Relaxed structures from a DFT study of B on Ga's site at the threading screw (c-type) dislocation in GaN (P63mc)

They can include metastable forms and reference structures, such as a clean host or a free molecule. Learned potentials proposed many of the starting structures, and made any amorphous part.

The defect in the dipole's cell (BGa335N336), relaxed in r2SCAN:
672
Lattice="17.5781 -19.2567 2.5678 20.6375 19.2567 -2.5087 0 0 10.3674" pbc="T T T"
N 15.376 13.306 -1.405
N 16.965 10.536 -1.344
N 23.316 10.554 -1.301
N 24.893 13.325 -1.291
N 20.14 10.548 -1.245
N 18.543 13.313 -1.197
N 21.719 13.321 -1.164
N 20.107 16.085 -0.956
N 23.285 16.093 -0.993
Ga 13.753 8.7 -0.921
Ga 26.525 8.718 -0.88
Ga 15.345 11.459 -0.81
Ga 15.349 5.949 -0.66
Ga 24.943 5.96 -0.67
Ga 16.943 8.704 -0.687
Ga 23.337 8.716 -0.664
Ga 24.925 11.472 -0.73
Ga 20.14 8.713 -0.599
Ga 18.535 11.459 -0.624
Ga 21.732 11.465 -0.599
Ga 16.928 14.212 -0.585
Ga 18.548 5.961 -0.509
Ga 21.744 5.969 -0.51
Ga 20.122 14.212 -0.468
Ga 23.317 14.22 -0.511
Ga 16.961 3.212 -0.327
Ga 20.157 3.22 -0.276
Ga 23.352 3.228 -0.341
Ga 18.506 16.959 -0.257
N 4.24 3.237 -0.25
Ga 21.695 16.964 -0.23
Ga 12.198 0.462 0.021
Ga 15.39 0.467 -0.007
Ga 18.579 0.469 0.006
Ga 21.763 0.478 0.015
Ga 24.943 0.496 -0.009
N 32.807 3.252 0.032
N 7.491 3.227 0.059
N 9.259 0.387 0.235
Ga 2.623 2.285 0.232
Ga 23.394 -2.265 0.382
Ga 34.433 2.242 0.394
Ga 5.822 2.285 0.353
N 28.271 -3.16 0.484
Ga 13.826 -2.282 0.484
N 9.052 5.948 0.501
N 31.23 5.977 0.506
Ga 26.573 -2.243 0.612
N 29.537 3.27 0.687
N 10.621 8.703 0.693
Ga 24.985 -5.02 0.782
N 8.945 -3.145 0.778
N 10.737 3.212 0.807
N 29.655 8.735 0.75
N 7.428 -5.927 0.923
Ga 12.243 -5.021 0.913
Ga 10.632 -2.243 0.94
Ga 9.048 2.384 0.871
Ga 31.266 2.645 0.917
Ga 7.393 5.03 0.872
Ga 32.901 5.086 0.887
N 28.042 5.988 0.94
N 12.223 5.943 0.97
N 13.794 8.696 1.035
Ga 10.65 -7.77 1.149
Ga 26.574 -7.778 1.076
N 31.384 -3.155 1.123
Ga 8.988 7.778 1.147
N 26.481 8.737 1.075
N 15.391 11.442 1.145
Ga 28.16 -4.99 1.18
N 24.897 11.497 1.226
N 5.808 -3.165 1.316
N 26.508 3.16 1.348
N 15.375 5.919 1.297
N 24.91 5.946 1.286
N 16.967 8.686 1.267
N 23.318 8.715 1.291
N 18.554 11.461 1.329
Ga 29.742 -7.785 1.44
Ga 9.061 -4.984 1.367
N 13.803 3.136 1.438
Ga 10.584 5.023 1.389
Ga 29.675 5.09 1.355
N 18.557 5.931 1.446
N 21.737 5.942 1.445
N 20.142 8.703 1.355
N 21.727 11.477 1.355
N 16.975 14.223 1.368
N 23.306 14.252 1.443
Ga 7.476 -7.772 1.504
N 34.512 -3.165 1.504
Ga 29.759 -2.182 1.506
Ga 12.165 7.786 1.533
N 20.136 14.236 1.486
N 28.306 0.337 1.627
N 16.978 3.164 1.631
N 23.344 3.176 1.616
Ga 28.105 7.819 1.56
Ga 13.757 10.537 1.64
Ga 31.327 -5.021 1.665
N 7.157 -0.372 1.663
N 20.162 3.175 1.68
Ga 26.519 10.569 1.722
N 18.546 16.997 1.696
N 21.709 17.002 1.724
Ga 5.872 -5.032 1.786
N 1.006 -0.408 1.849
N 4.154 -0.39 1.805
N 32.826 -0.344 1.814
Ga 28.118 2.246 1.831
Ga 26.53 5.038 1.826
Ga 15.349 7.782 1.836
Ga 15.365 13.258 1.83
Ga 7.392 -2.253 1.89
N 36.038 -0.404 1.904
N 15.417 0.394 1.95
Ga 13.754 5.027 1.866
Ga 24.932 7.802 1.854
Ga 16.949 10.527 1.886
Ga 23.333 10.555 1.928
Ga 24.925 13.319 1.937
N 12.251 0.289 1.977
N 18.596 0.416 1.962
N 21.786 0.421 1.973
N 24.995 0.406 1.957
Ga 18.546 7.789 1.995
Ga 21.741 7.799 2.002
Ga 20.14 10.543 1.984
Ga 18.54 13.285 2.031
Ga 32.892 -2.277 2.121
N 29.594 -0.273 2.051
Ga 12.232 2.219 2.054
Ga 16.954 5.04 2.096
Ga 23.343 5.052 2.087
Ga 21.73 13.3 2.065
Ga 4.242 -2.28 2.186
N 2.612 2.35 2.188
Ga 20.15 5.048 2.163
Ga 23.316 16.057 2.233
N 15.371 -16.04 2.317
N 18.596 -16.029 2.253
N 17.02 -2.337 2.28
N 20.213 -2.327 2.263
N 23.418 -2.326 2.341
Ga 8.801 0.342 2.309
Ga 15.385 2.288 2.317
Ga 24.949 2.304 2.284
N 5.801 2.379 2.303
Ga 20.121 16.041 2.271
N 13.838 -2.361 2.436
Ga 18.57 2.298 2.397
Ga 21.761 2.304 2.397
N 34.427 2.353 2.354
N 16.998 -13.294 2.51
N 20.209 -13.288 2.513
N 18.617 -5.07 2.487
N 21.815 -5.064 2.534
N 18.609 -10.55 2.611
N 17.014 -7.81 2.635
N 20.215 -7.808 2.619
N 15.421 -5.079 2.588
N 26.652 -2.346 2.591
Ga 2.588 0.46 2.587
Ga 5.71 0.473 2.584
N 13.805 -13.272 2.667
N 23.424 -13.291 2.691
N 15.409 -10.546 2.692
N 21.816 -10.548 2.685
N 25.013 -5.054 2.737
Ga 17.011 -0.452 2.701
Ga 20.192 -0.446 2.703
Ga 23.385 -0.436 2.729
Ga 26.601 -0.432 2.735
Ga 34.45 0.441 2.665
Ga 37.635 0.449 2.66
Ga 31.341 0.573 2.655
Ga 16.999 -16.982 2.803
N 13.815 -7.813 2.803
N 23.416 -7.803 2.755
Ga 13.848 -0.458 2.754
N 8.962 2.269 2.827
N 31.232 2.483 2.785
N 7.422 5.059 2.825
N 32.857 5.093 2.839
N 25.017 -10.552 2.915
N 12.203 -10.533 2.924
N 12.232 -5.089 2.865
N 10.678 -2.421 2.9
N 26.604 -7.799 3.033
Ga 18.62 -3.2 2.98
Ga 21.808 -3.191 3.014
Ga 4.198 3.211 2.976
Ga 15.419 -14.234 3.138
Ga 18.606 -14.226 3.064
Ga 21.792 -14.223 3.148
N 10.61 -7.769 3.107
N 28.203 -5.065 3.138
Ga 15.446 -3.208 3.069
Ga 10.715 -0.534 3.107
N 9.033 7.766 3.106
Ga 17.019 -11.473 3.244
Ga 20.203 -11.468 3.242
Ga 17.031 -5.958 3.207
Ga 20.212 -5.952 3.183
Ga 25.006 -3.169 3.185
Ga 15.435 -8.713 3.349
Ga 18.617 -8.712 3.26
Ga 21.8 -8.708 3.324
Ga 23.395 -5.943 3.31
N 9.009 -4.991 3.328
Ga 7.376 3.178 3.271
Ga 32.918 3.227 3.308
N 29.628 5.051 3.308
Ga 13.838 -11.451 3.402
Ga 23.386 -11.469 3.402
N 29.787 -7.799 3.397
Ga 13.855 -5.97 3.389
Ga 12.302 -3.238 3.367
N 10.629 4.971 3.351
Ga 24.978 -8.712 3.536
N 7.432 -7.753 3.462
N 29.93 -2.489 3.46
N 12.206 7.752 3.492
N 28.067 7.8 3.517
Ga 12.241 -8.697 3.58
Ga 26.562 -5.952 3.602
N 31.416 -5.085 3.618
N 13.79 10.529 3.597
Ga 10.651 -11.45 3.701
Ga 10.655 -5.93 3.732
N 5.842 -4.98 3.744
Ga 28.195 -3.235 3.693
Ga 8.981 5.925 3.725
Ga 31.29 5.955 3.733
N 26.487 10.565 3.678
N 7.426 -2.172 3.849
N 27.975 2.221 3.8
N 13.799 4.985 3.824
N 26.473 5.027 3.784
N 15.378 7.763 3.792
N 24.901 7.794 3.809
N 16.964 10.535 3.841
N 15.373 13.302 3.784
Ga 9.062 -8.689 3.911
Ga 28.152 -8.713 3.865
Ga 29.606 3.228 3.929
N 18.555 7.778 3.949
Ga 10.575 8.7 3.92
N 20.14 10.548 3.938
N 23.314 10.557 3.882
N 24.893 13.328 3.894
Ga 29.75 -5.967 4.023
Ga 9.077 -3.163 3.982
N 12.244 2.177 3.999
Ga 10.567 3.138 4
N 23.312 5.033 4.041
N 21.729 7.79 3.956
Ga 29.701 8.724 3.978
N 18.546 13.307 3.985
N 21.719 13.321 4.02
N 32.984 -2.263 4.07
N 4.25 -2.233 4.142
Ga 29.737 -0.71 4.101
N 16.97 5.011 4.051
N 20.145 5.025 4.117
Ga 7.475 -5.928 4.15
N 24.881 2.275 4.237
Ga 12.156 5.932 4.197
Ga 28.101 5.979 4.184
N 20.109 16.082 4.228
N 23.286 16.093 4.191
N 15.386 2.247 4.271
Ga 13.751 8.7 4.263
Ga 26.519 8.73 4.307
Ga 31.387 -3.304 4.382
N 18.564 2.264 4.352
N 21.734 2.272 4.351
Ga 15.343 11.455 4.378
Ga 5.891 -3.175 4.54
N 2.637 0.5 4.54
N 5.843 0.534 4.517
Ga 15.347 5.949 4.524
Ga 24.929 5.975 4.515
Ga 16.942 8.703 4.497
Ga 23.332 8.721 4.52
Ga 24.923 11.476 4.455
N 31.31 0.414 4.631
N 34.493 0.487 4.618
N 37.664 0.49 4.615
Ga 26.518 3.23 4.575
Ga 20.138 8.713 4.585
Ga 18.536 11.456 4.56
Ga 21.73 11.467 4.585
Ga 16.933 14.203 4.598
Ga 34.52 -3.231 4.721
N 13.778 -0.507 4.71
N 16.981 -0.49 4.656
N 20.164 -0.483 4.658
N 23.321 -0.482 4.682
N 26.408 -0.487 4.701
Ga 13.746 3.199 4.66
Ga 18.545 5.962 4.675
Ga 21.738 5.973 4.675
Ga 20.122 14.21 4.717
Ga 23.316 14.221 4.673
N 16.996 -16.917 4.76
Ga 23.333 3.236 4.844
N 18.602 -3.226 4.935
Ga 7.502 -0.403 4.902
Ga 28.022 0.474 4.948
N 4.246 3.239 4.934
Ga 16.958 3.212 4.857
Ga 20.15 3.222 4.908
Ga 18.505 16.952 4.929
N 18.602 -14.177 5.018
N 15.395 -3.23 5.026
N 21.807 -3.224 4.971
Ga 32.896 -0.51 5.05
Ga 4.251 -0.45 5.038
Ga 21.695 16.963 4.954
N 15.403 -14.181 5.093
N 21.8 -14.168 5.101
N 20.215 -5.964 5.138
N 25.016 -3.22 5.145
Ga 1.048 -0.463 5.078
Ga 36.075 -0.477 5.136
N 10.463 -0.405 5.088
N 17.007 -11.443 5.198
N 20.21 -11.44 5.196
N 18.612 -8.704 5.214
N 17.008 -5.965 5.162
Ga 12.197 0.462 5.205
Ga 15.387 0.467 5.177
Ga 18.573 0.47 5.19
Ga 21.745 0.48 5.2
Ga 24.888 0.506 5.175
N 7.493 3.229 5.243
N 32.827 3.212 5.245
N 15.407 -8.701 5.303
N 21.817 -8.705 5.278
N 13.797 -5.96 5.345
N 23.421 -5.965 5.266
N 12.167 -3.204 5.331
N 13.808 -11.435 5.356
N 23.413 -11.45 5.356
N 9.261 0.388 5.419
Ga 2.63 2.286 5.416
Ga 15.414 -16.063 5.538
Ga 18.596 -16.053 5.48
N 12.2 -8.698 5.537
N 25.019 -8.717 5.493
Ga 17.01 -2.283 5.509
Ga 20.199 -2.279 5.49
Ga 5.826 2.286 5.537
N 26.622 -5.957 5.562
Ga 23.384 -2.266 5.567
Ga 34.473 2.245 5.587
Ga 17.014 -13.303 5.739
Ga 20.195 -13.297 5.742
N 10.609 -11.458 5.658
N 10.59 -5.932 5.692
Ga 18.614 -5.033 5.717
N 28.243 -3.175 5.655
Ga 13.826 -2.281 5.668
N 9.053 5.95 5.685
N 31.237 5.96 5.688
Ga 18.611 -10.544 5.841
N 28.199 -8.728 5.823
Ga 20.208 -7.787 5.849
Ga 15.428 -5.035 5.818
Ga 21.801 -5.029 5.763
Ga 26.559 -2.243 5.795
Ga 13.846 -13.286 5.905
Ga 23.378 -13.302 5.917
Ga 15.43 -10.54 5.924
Ga 21.796 -10.543 5.914
N 9.02 -8.697 5.868
Ga 17.023 -7.788 5.866
Ga 31.271 2.214 5.857
N 29.603 3.188 5.868
N 10.622 8.707 5.877
N 29.66 8.727 5.934
Ga 13.835 -7.787 6.033
Ga 23.393 -7.786 5.983
N 29.788 -5.954 5.982
Ga 24.981 -5.018 5.965
N 8.945 -3.144 5.962
N 10.739 3.213 5.991
Ga 24.982 -10.553 6.143
N 7.428 -5.924 6.107
Ga 12.243 -5.02 6.097
Ga 10.632 -2.242 6.124
Ga 9.05 2.385 6.056
Ga 7.395 5.032 6.056
Ga 32.88 5.021 6.067
N 28.077 5.953 6.137
Ga 12.241 -10.538 6.153
N 12.224 5.945 6.154
N 13.794 8.701 6.219
Ga 10.65 -7.766 6.334
Ga 26.57 -7.781 6.261
N 31.363 -3.166 6.321
Ga 8.989 7.78 6.331
N 26.491 8.725 6.262
N 15.383 11.457 6.331
Ga 28.149 -4.997 6.367
N 24.901 11.493 6.411
N 5.809 -3.163 6.5
N 26.515 3.153 6.535
Ga 29.722 5.005 6.53
N 15.375 5.921 6.481
N 24.917 5.943 6.471
N 16.964 8.692 6.452
N 20.143 8.702 6.539
N 23.321 8.713 6.475
N 18.555 11.458 6.513
N 21.727 11.476 6.539
N 16.978 14.211 6.55
Ga 29.739 -7.788 6.623
Ga 9.061 -4.982 6.551
N 13.803 3.137 6.622
Ga 10.585 5.024 6.573
N 18.557 5.932 6.63
N 21.739 5.941 6.63
N 23.305 14.252 6.628
Ga 7.475 -7.769 6.689
N 34.521 -3.183 6.674
Ga 29.71 -2.22 6.704
Ga 12.165 7.789 6.717
Ga 28.119 7.795 6.743
N 20.134 14.236 6.671
N 7.158 -0.37 6.848
N 16.977 3.164 6.815
N 23.344 3.176 6.801
Ga 13.754 10.543 6.825
Ga 31.319 -5.035 6.856
N 28.223 0.329 6.923
N 20.161 3.176 6.864
Ga 26.523 10.562 6.906
N 18.534 16.994 6.883
N 21.703 17.003 6.908
Ga 5.872 -5.03 6.97
N 1.011 -0.409 7.035
N 4.156 -0.39 6.989
N 32.891 -0.399 6.997
Ga 26.54 5.034 7.013
Ga 15.348 7.784 7.02
Ga 24.936 7.799 7.039
Ga 15.348 13.283 7.009
Ga 7.392 -2.252 7.074
N 36.053 -0.413 7.097
N 15.416 0.394 7.133
N 18.594 0.417 7.147
N 24.982 0.405 7.139
Ga 28.139 2.269 7.065
Ga 13.754 5.028 7.05
Ga 16.944 10.535 7.069
Ga 23.334 10.554 7.112
Ga 24.925 13.317 7.121
N 12.251 0.289 7.161
N 21.781 0.422 7.158
Ga 12.232 2.219 7.238
Ga 18.545 7.791 7.179
Ga 21.742 7.799 7.187
Ga 20.14 10.542 7.169
Ga 18.539 13.28 7.216
Ga 21.729 13.301 7.249
Ga 32.905 -2.311 7.309
N 29.489 -0.331 7.324
Ga 16.954 5.041 7.28
Ga 20.151 5.048 7.347
Ga 23.346 5.051 7.273
N 18.607 -16.024 7.436
Ga 4.242 -2.28 7.37
N 20.21 -2.327 7.447
N 2.616 2.35 7.372
Ga 23.312 16.058 7.417
N 15.396 -16.031 7.496
N 17.018 -2.337 7.464
N 23.411 -2.325 7.526
Ga 8.802 0.343 7.494
Ga 15.385 2.288 7.501
Ga 24.95 2.303 7.471
N 34.451 2.331 7.545
N 5.803 2.379 7.487
Ga 20.115 16.044 7.455
N 13.837 -2.361 7.62
Ga 18.57 2.299 7.581
Ga 21.76 2.305 7.582
N 17.001 -13.291 7.694
N 20.211 -13.286 7.697
N 18.616 -5.071 7.671
N 21.814 -5.065 7.718
N 18.609 -10.549 7.794
N 17.013 -7.812 7.819
N 20.215 -7.808 7.802
N 15.42 -5.08 7.772
N 26.633 -2.346 7.767
Ga 31.323 0.429 7.819
Ga 37.638 0.447 7.847
Ga 2.59 0.46 7.772
Ga 5.71 0.473 7.768
N 13.795 -13.29 7.859
N 23.426 -13.289 7.875
N 15.406 -10.551 7.878
N 21.817 -10.547 7.869
N 23.416 -7.802 7.938
N 25.011 -5.053 7.92
Ga 13.847 -0.458 7.938
Ga 17.01 -0.453 7.885
Ga 20.19 -0.446 7.888
Ga 23.38 -0.435 7.918
Ga 34.452 0.422 7.863
N 31.259 2.33 7.879
Ga 17.015 -16.979 7.987
N 13.813 -7.815 7.987
N 12.232 -5.09 8.049
Ga 26.575 -0.438 7.95
N 8.964 2.27 8.012
N 7.423 5.06 8.009
N 32.853 5.061 8.021
N 12.202 -10.538 8.109
N 25.019 -10.548 8.099
N 10.678 -2.422 8.084
Ga 18.608 -14.224 8.247
N 26.608 -7.788 8.218
Ga 18.619 -3.2 8.164
Ga 21.805 -3.191 8.199
Ga 4.2 3.211 8.16
Ga 15.422 -14.232 8.322
Ga 21.794 -14.221 8.332
N 10.61 -7.772 8.291
N 28.208 -5.026 8.328
Ga 15.445 -3.209 8.253
Ga 10.715 -0.534 8.291
N 9.035 7.767 8.29
Ga 17.019 -11.472 8.428
Ga 20.204 -11.467 8.426
Ga 18.617 -8.712 8.444
Ga 17.03 -5.959 8.391
Ga 20.212 -5.952 8.367
Ga 25 -3.171 8.37
Ga 32.871 3.172 8.415
Ga 15.433 -8.717 8.533
Ga 21.801 -8.708 8.507
Ga 23.395 -5.944 8.494
N 9.009 -4.992 8.512
Ga 7.377 3.179 8.455
N 10.63 4.971 8.535
N 29.659 4.993 8.49
Ga 13.832 -11.466 8.586
Ga 23.388 -11.466 8.586
N 7.434 -7.757 8.646
N 29.785 -7.788 8.581
Ga 13.854 -5.972 8.573
Ga 12.302 -3.239 8.551
Ga 24.981 -8.706 8.72
N 29.879 -2.315 8.691
N 12.207 7.753 8.675
N 28.076 7.779 8.699
Ga 12.24 -8.703 8.764
Ga 26.568 -5.936 8.786
N 31.387 -5.04 8.806
N 13.792 10.529 8.78
Ga 10.653 -11.469 8.884
Ga 10.654 -5.932 8.916
N 5.842 -4.981 8.928
Ga 28.189 -3.182 8.888
Ga 8.982 5.926 8.909
Ga 31.293 5.937 8.908
N 26.49 10.557 8.861
Ga 28.153 -8.709 9.049
N 7.424 -2.172 9.033
B 29.758 -0.808 9.02
N 28.043 2.178 9.009
N 13.8 4.986 9.008
N 26.487 5 8.968
N 15.38 7.763 8.976
N 24.907 7.783 8.994
Ga 9.064 -8.696 9.095
Ga 29.691 3.14 9.082
N 18.556 7.778 9.132
N 21.732 7.787 9.14
Ga 10.576 8.701 9.103
Ga 29.743 -5.954 9.211
Ga 9.076 -3.164 9.167
N 33.002 -2.315 9.242
N 12.245 2.177 9.183
Ga 10.568 3.139 9.184
N 16.972 5.011 9.235
N 23.32 5.027 9.225
Ga 29.703 8.715 9.16
Ga 7.475 -5.93 9.334
N 4.247 -2.233 9.326
N 20.148 5.023 9.301
Ga 28.119 5.947 9.349
N 24.906 2.266 9.42
Ga 12.158 5.932 9.38
Ga 31.346 -3.232 9.55
N 15.389 2.247 9.455
N 18.569 2.264 9.536
N 21.745 2.271 9.535
N 31.012 -0.095 9.592
Ga 5.889 -3.176 9.724
N 2.623 0.498 9.726
N 5.838 0.533 9.701
N 16.985 -0.489 9.84
N 20.174 -0.482 9.843
N 34.378 0.467 9.819
N 37.626 0.485 9.803
Ga 13.748 3.199 9.844
Ga 26.568 3.188 9.755
N 17.003 -16.92 9.945
Ga 34.517 -3.247 9.911
N 13.779 -0.507 9.895
N 23.349 -0.478 9.871
N 26.471 -0.496 9.906
Ga 28.26 0.254 9.998
N 18.605 -3.225 10.119
Ga 7.499 -0.403 10.086
N 18.604 -14.177 10.202
N 15.396 -3.23 10.21
N 21.813 -3.222 10.156
Ga 32.734 -0.555 10.192
Ga 4.243 -0.45 10.222
N 15.407 -14.187 10.278
N 21.802 -14.167 10.285
N 17.008 -5.966 10.345
N 20.216 -5.964 10.322
N 25.025 -3.224 10.332
Ga 1.026 -0.462 10.26
Ga 36.016 -0.476 10.313
N 10.462 -0.405 10.272
N 17.007 -11.445 10.382
N 20.21 -11.439 10.38
N 18.612 -8.704 10.397
N 13.806 -11.446 10.54
N 23.414 -11.448 10.54
N 15.406 -8.704 10.487
N 21.818 -8.705 10.462
N 13.797 -5.962 10.529
N 23.424 -5.965 10.451
N 12.167 -3.205 10.515
Ga 15.416 -16.068 10.725
Ga 18.598 -16.054 10.664
N 12.2 -8.703 10.721
N 25.022 -8.715 10.677
N 26.63 -5.952 10.745
Ga 17.012 -2.283 10.693
Ga 20.203 -2.278 10.674
N 10.612 -11.471 10.841
Ga 17.014 -13.305 10.923
Ga 20.195 -13.297 10.925
N 10.59 -5.935 10.875
Ga 18.615 -5.033 10.9
Ga 21.804 -5.028 10.947
Ga 18.61 -10.544 11.024
N 28.202 -8.726 11.006
Ga 17.022 -7.789 11.049
Ga 20.208 -7.787 11.032
Ga 15.429 -5.036 11.002
Ga 13.837 -13.304 11.075
Ga 23.379 -13.302 11.101
Ga 15.427 -10.545 11.105
Ga 21.796 -10.543 11.098
N 9.021 -8.703 11.051
Ga 13.835 -7.789 11.216
Ga 23.394 -7.786 11.167
N 29.796 -5.951 11.167
Ga 24.983 -10.552 11.326
Ga 12.24 -10.545 11.334
